Computed values

According to HSE06, monoclinic YAgTeSe (P2/m) has an energy of mixing from YAgSe2 and YAgTe2 in the P-3m1 structure of 9.540 meV/atom.
At the rVV10 level, neutral antisite Ge on the Se sublattice (site 2 of 4) in rhombohedral Sc2GeSe4 (R3m) (28-atom cell, from the pure elements) shows a formation energy of 3.71 eV.